First-principles data

Task: estimate the scalar-relativistic r2SCAN result for an isolated pair of neutral Mg and Se atoms (lowest electronic state found, relative to the separate atoms) (remark: not checked against measurements).
Answer: energy relative to the separated atoms at R = 0.5 Å 831.0 eV, energy relative to the separated atoms at R = 0.6 Å 485.4 eV, energy relative to the separated atoms at R = 0.7 Å 282.5 eV, energy relative to the separated atoms at R = 0.8 Å 168.1 eV, energy relative to the separated atoms at R = 0.9 Å 104.4 eV and energy relative to the separated atoms at R = 1 Å 67.67 eV

Q: What does scalar-relativistic Hartree-Fock give for an isolated pair of neutral Y and W atoms (lowest electronic state found, relative to the separate atoms) (remark: not checked against measurements)?
A: The energy relative to the separated atoms at R = 0.8 Å is 600.8 eV, the energy relative to the separated atoms at R = 0.9 Å is 369.3 eV and the energy relative to the separated atoms at R = 1 Å is 230.6 eV.